Simulation summary

Calculations on cubic KBi₂ (space group Fd3̄m) with PBE+D3(BJ) (remark: doubtful) yield a near-Fermi-level density of states (DOS, window half-width ≈ 0.2 eV) of 0.615 states/eV per atom.
Calculations on tetragonal KNi₂PBr (space group I4mm) (pressurized to 2 GPa) with TPSS yield a near-Fermi-level density of states (DOS, window half-width ≈ 0.2 eV) of 0.669 states/eV per atom.
With r2SCAN, we obtain for cubic MnPtNiGa (space group F4̄3m) a near-Fermi-level density of states (DOS, window half-width ≈ 0.2 eV) of 0.629 states/eV per atom, an average Fermi velocity of 4.911 10⁵ m/s, an electron spin polarization in an energy window around E_F of -44.80 % and a maximum spin magnetic moment on a single atom of 3.927 Bohr magnetons.
With r2SCAN+D3(BJ), we obtain for hexagonal AuGaSSe (space group P6̄m2) a near-Fermi-level density of states (DOS, window half-width ≈ 0.2 eV) of 0.332 states/eV per atom.
With LDA, we obtain for CoNiSn (space group P3m1) a near-Fermi-level density of states (DOS, window half-width ≈ 0.2 eV) of 0.921 states/eV per atom and a maximum spin magnetic moment on a single atom of 0.001 Bohr magnetons.
Calculations on orthorhombic Co₄Pd (space group Cmcm) with PBE yield a near-Fermi-level density of states (DOS, window half-width ≈ 0.2 eV) of 0.867 states/eV per atom, an electron spin polarization in an energy window around E_F of -64.16 % and a maximum spin magnetic moment on a single atom of 1.883 Bohr magnetons.
With r2SCAN, we obtain for hexagonal silicon carbide (SiC) (space group P6̄m2) a near-Fermi-level density of states (DOS, window half-width ≈ 0.2 eV) of 0.264 states/eV per atom and an average Fermi velocity of 11.37 10⁵ m/s.
With r2SCAN, we obtain for rhombohedral Nb₅CN₄ (space group R3̄m) (pressurized to 9 GPa) a near-Fermi-level density of states (DOS, window half-width ≈ 0.2 eV) of 0.392 states/eV per atom.
Calculations on hexagonal HfVN₂ (space group P6̄m2) with LAK yield a near-Fermi-level density of states (DOS, window half-width ≈ 0.2 eV) of 0.433 states/eV per atom.
Calculations on cubic Y₃ScCu₄ (space group Im3̄m) (biaxial ε_∥ = -1.5%, (001) plane) with r2SCAN yield a near-Fermi-level density of states (DOS, window half-width ≈ 0.2 eV) of 0.587 states/eV per atom, an energy difference ΔE with respect to the unstrained lattice of 3.141 meV/atom and a mean biaxial stress (tension positive) of -1.732 GPa.
With PBE+D3(BJ), we obtain for rock-salt tin monophosphide (space group Fm3̄m) (+1.5% [001] uniaxial strain) a near-Fermi-level density of states (DOS, window half-width ≈ 0.2 eV) of 0.319 states/eV per atom, an average Fermi velocity of 13.85 10⁵ m/s, an energy difference ΔE with respect to the unstrained lattice of 2.428 meV/atom and a uniaxial stress (+ tensile, − compressive) of 2.353 GPa.
With PBEsol, we obtain for orthorhombic ordered Ta₀.₅Nb₀.₅O₂ (space group Cmmm) (pressurized to 3 GPa) a near-Fermi-level density of states (DOS, window half-width ≈ 0.2 eV) of 0.456 states/eV per atom.